First-principles data

formula, symmetry, theory, remark, formation energy [eV per atom], observed
hexagonal Au10SrRb, P6/mmm, SevenNet-0 (machine-learned potential), -, -0.32, -
CrMnAlSb, P21, r²SCAN+rVV10, doubtful: it includes the strain energy of another functional's geometry, 0.08, -
orthorhombic HgMg2CdSTe3, Pmm2, DFT (PBE), -, -0.63, -
monoclinic Be2Br3Cl, Cm, PET-OMAD-S+D3(BJ) (machine-learned potential), -, -1.29, -
rhombohedral NbTaLi2S6, R3, DFT-LDA, doubtful: it includes the strain energy of another functional's geometry, -1.16, -
rhombohedral GaCrO3, R3c, LAK, doubtful: it includes the strain energy of another functional's geometry, -2.33, -
InN, -, PBE+D4, doubtful: it includes the strain energy of another functional's geometry, -0.03, formation enthalpy -4.8 kcal/mol (298 K)
rhombohedral NiCo2Rh3, R32, SevenNet-0 (machine-learned potential), -, 0.08, -